Computed values

Lu (10-11) (P63/mmc)/Ag2GeS3 (100) (Cmc21)
functional: r2SCAN+rVV10 with HSE06 band edges
remark: this method failed a lab check: a barrier's change between two metals on one substrate
n-type Schottky barrier: 0.538 eV
p-type Schottky barrier: 1.08 eV

Im-3m W(110) on Pbam Bi2Al4O9(010)
functional: r2SCAN+rVV10 with HSE06 band edges
remark: this method failed a lab check: a barrier's change between two metals on one substrate
n-type Schottky barrier: 2.16 eV
p-type Schottky barrier: 1.70 eV

Pnma Sr2Si(001) on F-43m GaAs(100)
functional: r2SCAN+rVV10 with HSE06 band edges
valence band offset ΔEv (positive if lower in GaAs): 0.0879 eV
conduction band offset ΔEc (positive if lower in GaAs): -0.426 eV

R-3 MgTiO3(01-12) on R-3c Al6Ge5(10-11)
functional: r2SCAN+rVV10
minimum distance across the interface d_min: 1.76 Å
interface dipole: -1.20 eV

WSTe/WSe2 van der Waals heterostructure
functional: r2SCAN+rVV10 with HSE06 band edges
conduction band offset ΔEc (positive if lower in WSe2): 0.498 eV

La2Hf2O7 (110) (Fd-3m) covered by Cu3VSe4 (110) (P-43m)
functional: r2SCAN+rVV10
work of separation: 0.692 J/m^2
minimum distance across the interface d_min: 1.88 Å
interface dipole: 1.96 eV

Al(111) on KBr(110) (rock salt structure)
functional: r2SCAN+rVV10
interfacial separation: 3.17 Å

Fm-3m YB12(110) on P21/m HfSe3(001)
functional: r2SCAN+rVV10 with HSE06 band edges
remark: this method failed a lab check: a barrier's change between two metals on one substrate
n-type Schottky barrier: 0.0598 eV
p-type Schottky barrier: 0.767 eV

Mg3NF3 (100) (Pm-3m) covered by LiC (011) (Immm)
functional: r2SCAN+rVV10
work of separation: 0.838 J/m^2
minimum distance across the interface d_min: 1.89 Å
interface dipole: 0.282 eV

YSi/Ga2AsSb (001)
functional: r2SCAN with HSE06 band edges
remark: this method failed a lab check: a barrier's change between two contacts on one III–V crystal; this method failed a lab check: a barrier's change between two nitrides or other such compounds on Si or Ge
n-type Schottky barrier: -0.0981 eV
p-type Schottky barrier: 0.510 eV

ZrO2 (001) (baddeleyite structure) covered by CoAl (110)
functional: r2SCAN+rVV10 with HSE06 band edges
n-type Schottky barrier: 1.26 eV

forsterite (magnesium orthosilicate) in Pnma
functional: DFT-HSE06
smallest HSE06 direct gap between the first and second conduction bands near the band edge (up to 5 eV): 1.61 eV

Ga2AsP (100) (P-4m2) [zincblende (110)]/Ge (110) (Fd-3m) heterojunction
functional: r2SCAN+rVV10 with HSE06 band edges
valence band offset ΔEv (positive if lower in Ge): -0.755 eV
conduction band offset ΔEc (positive if lower in Ge): 0.334 eV

Pb2ZrTiO6 (110) (I4mm) [perovskite (100)] covered by Ac (100) (Fm-3m)
functional: r2SCAN+rVV10
minimum distance across the interface d_min: 2.63 Å
interface dipole: 0.205 eV

amorphous SiO2 covered by Pt3Ir
functional: r2SCAN with HSE06 band edges
remark: a learned potential made the glass; doubtful
p-type Schottky barrier: 4.09 eV

GaP/Al0.875Ga0.125P on GaP(110)
functional: HSE06 + spin-orbit coupling
conduction band offset ΔEc (positive if lower in GaP): -0.530 eV
valence band offset ΔEv (positive if lower in Al0.875Ga0.125P): 0.503 eV
calculated bandgap of GaP: 2.22 eV
calculated bandgap of Al0.875Ga0.125P: 2.19 eV